Crystal	Space group	Case	Method	Remark	Result
Zn2MgBa	Amm2, no. 38	-	WC	-	density of states within about 0.2 eV of the Fermi level 0.559 states/eV per atom; mean Fermi velocity 5.075 10⁵ m/s
CdRhIrTi	F-43m, no. 216	-	HSE06 hybrid DFT	-	bulk modulus 214 GPa
Au2Rb6IBr3	C2, no. 5	-	r2SCAN+D4	doubtful: it includes the strain energy of another functional's geometry	formation energy -1.4 eV per atom
In6P4SbAs	Cm, no. 8	-1.5% equibiaxial strain in (010)	SevenNet-0 (machine-learned potential)	without LO-TO splitting	highest zone-center phonon 312 cm⁻¹
HgRbCsTe	I-4m2, no. 119	-	r2SCAN meta-GGA	-	static dielectric constant 12
BaCsP	P4/nmm, no. 129	-	DFT-LDA	-	theoretical smallest direct gap 0.739 eV
HgZn2BeTe4	P-42m, no. 111	-	r2SCAN meta-GGA	-	hole mass (harmonic mean over directions) 0.211 m_e
Al2GaN3	I4/mmm, no. 139	(001) biaxial strain, ε_∥ = +1.6%, ε_⊥ = 0	r2SCAN meta-GGA	-	energy relative to the unstrained cell 7.741 meV/atom; mean in-plane stress, positive in tension 8.943 GPa
ordered AlP0.5Sb0.5	R3m, no. 160	2 GPa	B1WC	-	theoretical band gap 1.0 eV
Zn4S3Te	R3m	-1.5% uniaxial strain along [0001]	DFT-LDA	-	energy relative to the unstrained cell 1.769 meV/atom; uniaxial stress, positive in tension -1.746 GPa
Ti6Al2N	Fm-3m	-	HSE06 hybrid DFT	-	theoretical band gap 0.0 eV
NbLuO4	Cmc2_1, no. 36	-	r2SCAN meta-GGA	-	hole mass (harmonic mean over directions) 1.893 m_e; highest zone-centre vibration of the computed cell 894.2 cm⁻¹
Rb3CsHFBr2	Pm, no. 6	-	r2SCAN meta-GGA	-	highest zone-centre vibration of the computed cell 567.7 cm⁻¹; energy of mixing from Rb4HFBr2 and Cs4HFBr2 in the P2/m structure 2.157 meV/atom
AlNi2Si2	P-3m1, no. 164	-	MACE-MPA-0 (machine-learned potential)	without LO-TO splitting	highest zone-center phonon 386 cm⁻¹
Sn4Sc7Zr	I-42m, no. 121	-	PET-OMat-S (machine-learned potential)	-	lowest optical phonon at the zone centre (negative if imaginary) 77.71 cm⁻¹
AlNiPtHf	F-43m, no. 216	-	r2SCAN meta-GGA	-	density of states within about 0.2 eV of the Fermi level 0.590 states/eV per atom; mean Fermi velocity 4.653 10⁵ m/s; Drude plasma energy (mean over directions) 4.815 eV; resistivity times mean free path, ρλ (mean over directions) 10.50 10⁻¹⁶ Ω m²